When rock-salt ytterbium monosulfide (Fm-3m) is calculated with HSE06 hybrid DFT, the formation energy is -2.28 eV per atom. In experiments on it, the formation enthalpy is -97.9 kcal/mol (298 K).
We ran r2SCAN meta-GGA on NaCuCO3 (P21/m) and found that its formation energy is -1.43 eV per atom.
When Y5GaAl2Si7 (I41) is calculated with r2SCAN meta-GGA, the formation energy is -0.63 eV per atom.
We ran HSE06 hybrid DFT on LaH3 (Fm-3m) and found that its formation energy is -0.66 eV per atom.
We ran r2SCAN meta-GGA on PbGeBrF3 (P3m1) and found that its formation energy is -1.99 eV per atom.
We ran r2SCAN meta-GGA on Rb2LiGaF6 (Fm-3m) and found that its formation energy is -3.09 eV per atom.
When Pt2Sc2O7 (Fd-3m) is calculated with r2SCAN meta-GGA, the formation energy is -2.15 eV per atom.
When francium hydride (FrH) (Fm-3m) is calculated with r²SCAN+rVV10, the formation energy is -0.23 eV per atom.
We ran r2SCAN meta-GGA on K4Ta4Si3O18 (P-43m) and found that its formation energy is -2.89 eV per atom.
We ran r2SCAN meta-GGA on Ti4MoSb (P4/mmm) and found that its formation energy is -0.21 eV per atom.
We ran r²SCAN+rVV10 on 4H-gallium nitride and found that its formation energy is -0.71 eV per atom.
We ran r2SCAN meta-GGA on LaMg2Ni (Cmcm) and found that its formation energy is -0.21 eV per atom.
We ran r²SCAN+rVV10 on Li2Ti8O17 (C2/m) and found that its formation energy is -3.22 eV per atom.
When O3-lithium chromium oxide is calculated with HSE06 hybrid DFT, the formation energy is -2.34 eV per atom.
When Pb3O2(OH)2 (P-421c) is calculated with r²SCAN+rVV10, the formation energy is -1.21 eV per atom.
We ran r²SCAN+rVV10 on Li2BaSnSe4 (I-42m) and found that its formation energy is -1.37 eV per atom.
We ran r2SCAN meta-GGA on K3TlF4 (I4/mmm) and found that its formation energy is -2.65 eV per atom.
When SmThN2 (R-3m) is calculated with r2SCAN meta-GGA, the formation energy is -1.76 eV per atom.
We ran r2SCAN meta-GGA on CeThN2Te (Cmmm) and found that its formation energy is -1.94 eV per atom.
We ran r2SCAN meta-GGA on NaBa3SbO6 (R-3c) and found that its formation energy is -2.52 eV per atom.
We ran r²SCAN+rVV10 on Rb2C6H (P-3m1) and found that its formation energy is -0.10 eV per atom.
We ran r2SCAN meta-GGA on Rb3SiF7 (P4/mbm) and found that its formation energy is -3.33 eV per atom.
We ran r²SCAN+rVV10 on S3O8 (P1) and found that its formation energy is -1.10 eV per atom.
We ran r2SCAN meta-GGA on HfP (P-6m2) and found that its formation energy is -1.24 eV per atom.
We ran DFT (PBEsol) on antimony trisulfide (Sb2S3) (P21/m) and found that its formation energy is -0.27 eV per atom. In experiments on Sb2S3 (amorphous), the formation enthalpy is -35.2 kcal/mol, or -0.305 eV/atom (298 K, orange form).
We ran r2SCAN meta-GGA on copper aluminum ditelluride (CuAlTe2) (P-4m2) and found that its formation energy is -0.42 eV per atom.
When CsGaOBr2 (P-4) is calculated with r2SCAN meta-GGA, the formation energy is -1.71 eV per atom.
We ran r2SCAN meta-GGA on calcium oxide (CaO) (P63/mmc) and found that its formation energy is -3.05 eV per atom. Experimentally, CaO (rock-salt, Fm-3m) has a formation enthalpy of -151.9 kcal/mol (298 K).
When La2GeMoO8 (I-4) is calculated with r2SCAN meta-GGA, the formation energy is -2.87 eV per atom.
When CrVO4-type GaPO4 (Cmcm) is calculated with r²SCAN+D4, the formation energy is -2.33 eV per atom. Measurements on GaPO4 (trigonal, P3121) find a formation enthalpy of -2.441 eV/atom.
We ran optB86b-vdW on Be2(NO2)F5 (C2) and found that its formation energy is -2.23 eV per atom.
When Cd4TlP3 (P4/mmm) is calculated with r2SCAN meta-GGA, the formation energy is -0.04 eV per atom.